Q: What does r2SCAN+rVV10 give for the reaction O-H* + Ga(tBu)3 → O-Ga(tBu)2* + isobutane (first ligand exchange) on OH-terminated β-Ga2O3(010) with 5.8 terminal OH/nm² plus 5.8 bridging OH/nm² (periodic surface cell, 1.37 nm²)?
A: The bond distance of the new Ga-O bond in the product state is 1.88 angstrom.